DFT results

At the WC level, cubic perovskite TiPbO3 (initial space group: Pm-3m) (remark: doubtful: it includes the strain energy of another functional's geometry) shows a total energy with respect to the P4mm structure of 15.33 meV per atom.